* Co4Rh in #11: r²SCAN maximum atomic magnetic moment μ_max 2.02 Bohr magnetons, net magnetization 1.67 T, Fermi-level spin polarization magnitude 65 %, lowest energy among non-FM spin configurations, referenced to FM 111 meV per magnetic atom
* TbCuW2O8 in #2, H at an interstitial site: r2SCAN, against HSE06's band edges (remark: 4f levels left out) defect donor level below the conduction band edge 0.73 eV, ionisation energy of the defect's deepest level with respect to the closer band edge 0.73 eV, E_f(H_i⁺) at the VBM referenced to H2(g) -0.53 eV
* Ca2Au2Bi in P4/mbm, (210) surface: r2SCAN+rVV10 surface energy σ 0.91 J m⁻²
* NiTe in R-3m: r2SCAN+rVV10 energy cost of exfoliation per unit area (ΔE_exf) 36.2 meV Å⁻², non-dispersion part of the exfoliation energy 17.12 meV Å⁻²
* Cu2CdIn2Se5 in Cm: r2SCAN+rVV10 mean atomic volume 25.0 Å³/atom
* YInTe3 in #40: r2SCAN+rVV10 heat of formation -1.01 eV atom⁻¹
* ScCu3Al2 in P63/mmc: r²SCAN heat of formation -0.37 eV atom⁻¹
* Mg3Nb6O11 in #164: r2SCAN+rVV10 rigidity modulus 95 GPa, Young's modulus E 246 GPa